Computed values

(11-20)-oriented CdIn4Sb4S surface (R3m), slab thickness = 9.1 Å; HSE; theoretical Eg (direct): 1.471 eV
(11-20)-oriented Cd3Hg2S2Te3 surface (R3m), slab thickness = 8.8 Å; HISS; theoretical Eg (direct): 2.088 eV